DFT results

We ran DFT-LDA on a parallel bilayer of MoSe2 sliding from AbA BcB to AbA CaC stacking (under a vertical pressure of 8 GPa, sites lettered from the bottom, anions in capitals) (remark: the same calculation in r2SCAN+rVV10 missed its lab check) and found that its width of a shear domain wall in the Frenkel–Kontorova model is 1.81 nm.

We ran rev-vdW-DF2 on monolayer α-In2Se3 (tetrahedral side up) sliding over monolayer α-In2Se3 (tetrahedral side down) from the AbBcA BaCcB to the AbBcA CbAaC configuration (at +4% biaxial strain, sites lettered from the bottom, anions in capitals) (remark: the same calculation in r2SCAN+rVV10 missed its lab check; rough, as the gap is nearly or fully closed; sensitive to the choice of valence shells) and found that its width of a shear domain wall in the Frenkel–Kontorova model is 2.66 nm.

When a pair of identically oriented InSe monolayers undergoing interlayer slip from AbbA BccB to AbbA CaaC stacking (at -1% biaxial strain, sites lettered from the bottom, anions in capitals) is calculated with rev-vdW-DF2 (remark: the same calculation in r2SCAN+rVV10 missed its lab check; sensitive to the choice of valence shells), the width of a shear domain wall in the Frenkel–Kontorova model is 3.49 nm.

We ran optB86b-vdW on an R-type MoS2 homobilayer switching from AbA BcB to AbA CaC stacking by interlayer sliding (sites lettered from the bottom, anions in capitals) (remark: the same calculation in r2SCAN+rVV10 missed its lab check; sensitive to the choice of valence shells) and found that its width of a shear domain wall in the Frenkel–Kontorova model is 3.94 nm.

When a stack of two identically oriented BN monolayers gliding from the Ab Bc to the Ab Ca arrangement (at +1% biaxial strain, sites lettered from the bottom, anions in capitals) is calculated with r2SCAN+rVV10 (remark: this method missed its lab check), the width of a shear domain wall in the Frenkel–Kontorova model is 6.71 nm.

When an R-type WSe2 homobilayer switching from AbA BcB to AbA CaC stacking by interlayer sliding (at +2% biaxial strain, sites lettered from the bottom, anions in capitals) is calculated with DFT-LDA (remark: the same calculation in r2SCAN+rVV10 missed its lab check), the width of a shear domain wall in the Frenkel–Kontorova model is 3.53 nm.

When an antiparallel-stacked HfSe2 bilayer (interlayer sliding, AbC AcB → AbC BaC) (at -2% biaxial strain, sites lettered from the bottom, anions in capitals) is calculated with DFT-LDA (remark: the same calculation in r2SCAN+rVV10 missed its lab check; rough, as the gap is nearly or fully closed), the width of a shear domain wall in the Frenkel–Kontorova model is 4.43 nm.

We ran r2SCAN+rVV10 on an R-type WS2 homobilayer switching from AbA BcB to AbA CaC stacking by interlayer sliding (at +2% biaxial strain, sites lettered from the bottom, anions in capitals) (remark: this method missed its lab check) and found that its width of a shear domain wall in the Frenkel–Kontorova model is 4.21 nm.

When 2L H-MoTe2 (parallel, AbA BcB → AbA CaC sliding) (at -4% biaxial strain, sites lettered from the bottom, anions in capitals) is calculated with optB86b-vdW (remark: the same calculation in r2SCAN+rVV10 missed its lab check; sensitive to the choice of valence shells), the width of a shear domain wall in the Frenkel–Kontorova model is 4.06 nm.